First-principles data

crystal  case  functional  remark  piezoelectric modulus d$_{33}$ [pm/V]  piezoelectric modulus d$_{31}$ [pm/V]  piezoelectric modulus d$_{15}$ [pm/V]  substrate-clamped piezoelectric response d33,f along c [pm/V]
calcium-doped wurtzite Zn$_{0.67}$Mg$_{0.33}$O (16.7% of cation sites)  zero external stress, random alloy modelled by one Zn$_{24}$Mg$_{16}$Ca$_8$O$_{48}$ SQS, no domain walls  DFT-LDA  the same calculation in r2SCAN+rVV10 missed its lab check  37.2  -15.2  -10.6  13.43